formula, space group, system, method, remark, K0 [GPa], measured
NaCu3S2, No. 12, -, PBEsol, -, 52, -
ZnIn2S4, I-4, -, PET-OMAD-S (machine-learned potential), -, 35, -
rocksalt InN, -, in the ScN lattice, PBE, -, 294, "InN (rock-salt, Fm-3m): bulk modulus = 163 GPa (high-pressure phase, zero-pressure value, energy-dispersive XRD)"
rocksalt TiN, No. 225, -, rev-vdW-DF2, -, 288, bulk modulus = 277 GPa
cubic perovskite SrSnO3, -, -, PBEsol, -, 151, -
Ga3PAs2, No. 156, -, PBEsol, -, 74, -
Hf3Ge3N8, No. 146, -, PET-OMat-S (machine-learned potential), doubtful: the cell is unstable against strain in DFT, 148, -
HfZrCN, No. 123, -, r2SCAN, -, 257, -